Simulation summary

When monoclinic FeMn3Si2O8 [P21] is calculated with PBE+U, the net magnetic moment is 0.1 μB/atom. When IrCrO4 [Cmmm] is calculated with GGA-PBEsol (remark: not the ground state), the net magnetic moment is 0.0 μB/atom. We ran LDA (VWN) on κ-AlFe3C and found that its net magnetic moment is 0.3 μB/atom. When trigonal ReMo2TiS8 [P3m1] (ε_biax = +3% in the (0001) plane) is calculated with PBE+D3(BJ), the net magnetic moment is 0.0 μB/atom. When orthorhombic V3HfN4 [Cmmm] (in the unit cell of HfTi3N4) is calculated with GGA-PBEsol (remark: doubtful), the net magnetic moment is 0.2 μB/atom. We ran GGA-PBEsol on Mn2SeTe [C222] (+2% uniaxial strain along [001], other dimensions held) and found that its net magnetic moment is 0.0 μB/atom. When cubic Cr4C3N [Pm-3m] is calculated with GGA-PBEsol (remark: not the ground state), the net magnetic moment is 0.6 μB/atom. We ran PBE+U on Na2FeP2O7 [P-421m] and found that its net magnetic moment is 0.0 μB/atom. We ran MS2 on hexagonal Co3Ti3Si2Ge [P-6] and found that its net magnetic moment is 0.1 μB/atom. We ran GGA-PBE on Co [Fm-3m] and found that its net magnetic moment is 1.6 μB/atom. When it is measured, the saturation moment per atom is 1.75 μB (fcc, 0 K). We ran GGA-PBEsol on orthorhombic CoCrAs2 [Pmc21] and found that its net magnetic moment is 0.4 μB/atom. We ran LAK on FeCoPdCu [Pmmm] (-1.5% biaxial strain in the (001) plane) and found that its net magnetic moment is 1.3 μB/atom. When orthorhombic NiCo5Fe6 [Cmmm] (ε_biax = +0.5% in the (001) plane) is calculated with GGA-PBEsol, the net magnetic moment is 2.1 μB/atom. We ran r2SCAN meta-GGA on tetragonal Au4V [I4/m] and found that its net magnetic moment is 0.4 μB/atom. Experiment gives it a saturation moment per atom of 0.184 μB (Ni4Mo type). We ran DFT-LDA on hexagonal Ti2Co2SiGe [P-6m2] and found that its net magnetic moment is 0.3 μB/atom. We ran GGA-PBEsol on monoclinic FeCaSi2O6 [C2/c] (under uniaxial strain of -2.25% in the [001] direction, other dimensions fixed) and found that its net magnetic moment is 0.4 μB/atom.